{"compound": "SiO2(101) (α-cristobalite, 4.9 single silanols/nm²)", "system": "reaction La-O-H* + SiH(NMe2)3 → La-O-SiH(NMe2)2* + HNMe2 (next cycle's ligand exchange; following O-H* + LaCp3 → O-La(C5H5)2* + CpH and then O-La(C5H5)2* + H2O → O-La(C5H5)(OH)* + CpH and then O-La(C5H5)(OH)* + H2O → O-La(OH)2* + CpH; the grafted La is bonded to two O and two OH of the surface), calculated in a cell of 1.63 square nanometers", "method": "transition-state theory on rev-vdW-DF2//r²SCAN+rVV10", "remark": "r2SCAN+rVV10 missed its lab check on barriers; a higher saddle may lie on the way; the reference surface relaxed to a lower form; the starting fragment isn't quite the equation's", "log10 of the rate constant of crossing the barrier in s⁻¹ (from the adsorbed state, 100 °C)": 5.7, "log10 of the rate constant of crossing the barrier in s⁻¹ (from the adsorbed state, 200 °C)": 7.2, "log10 of the rate constant of crossing the barrier in s⁻¹ (from the adsorbed state, 300 °C)": 8.1, "log10 of the rate constant of crossing the barrier in s⁻¹ (from the adsorbed state, 400 °C)": 8.8}